Calculated properties

compound & space group & method & remark & alloy formation enthalpy from the P$\bar{1}$ parent compounds Ca$_{4}$RuN$_{4}$ and Sr$_{4}$RuN$_{4}$ [meV/atom] \\
\hline
Ru$_{2}$Ca$_{5}$Sr$_{3}$N$_{8}$ & P1 & r²SCAN & doubtful: the cell and its end members may not have kept one structure & 14.47 \\